Calculated properties

Within HISS, ordered Si0.25Ge0.75S in Cm (remark: doubtful: it includes the strain energy of another functional's geometry) is found to have an enthalpy of mixing ΔH_mix from the Cmc21 end members SiS and GeS of -0.143 meV per atom. Within r2SCAN+D3(BJ), Si3GeS4 in Cm is found to have an enthalpy of mixing ΔH_mix from the Cmc21 end members SiS and GeS of 0.502 meV per atom.